Computed values

Crystal, Symmetry, Case, Method, Result
Sr2GaPaO6, P21/c, treated as non-magnetic, r2SCAN, formation energy -3.19 eV per atom
Mg3CTe, Pm-3m, -, HSE06 with spin-orbit coupling, "Eg,dir − Eg (HSE06+SOC) 0.00 eV; SOC-induced band gap narrowing (HSE06) 0.14 eV"